Formula; Symmetry; Theory; Calculated Eg (direct) [eV]
BiTeF; P6_3mc, hexagonal; AM05; 1.458